Calculated properties

## AlGa<sub>2</sub>In<sub>2</sub>Sb<sub>5</sub> (R3m)
HSE06 results
theoretical electronic band gap: 0.30 eV